DFT results

BiInSb2S6 (Cm), at 4 GPa
functional: vdW-DF3-opt1
cell volume per atom: 22.1 A^3/atom

Y2Ni2Ga (Immm), -1.5% biaxial strain in the (001) plane
functional: DFT-LDA
cell volume per atom: 16.9 A^3/atom

MgLaIr2Ge2 (magnesium lanthanum iridium germanide) (P-3m1)
functional: BLYP
cell volume per atom: 20.1 A^3/atom

Ti3Mo3PtAl intermetallic (R3)
functional: HSE06 hybrid DFT
cell volume per atom: 15.4 A^3/atom

CsIF6 (R-3m)
functional: HSE06 hybrid DFT
cell volume per atom: 22.1 A^3/atom

MgScNO (P4/mmm), at 5 GPa
functional: r2SCAN meta-GGA
cell volume per atom: 10.3 A^3/atom

Rb2AuAgS2 (rubidium gold silver sulfide) (C2/m)
functional: PET-OMAD-S (machine-learned potential)
cell volume per atom: 33.1 A^3/atom

Ir4SbAs3Se4 (R3)
functional: r2SCAN meta-GGA
cell volume per atom: 18.4 A^3/atom